Boltzmann equation in r2SCAN+U, with Al's mass set to 45 run on delafossite CuAlO2 (space group R-3m), temperature: 300, grain: 20, mass of: Al, mass: 45.0 finished: average lattice thermal conductivity for a grain size of 20 nm at 300 K (BTE, r2SCAN+U, atomic mass of one element changed) = 13.98 W/m-K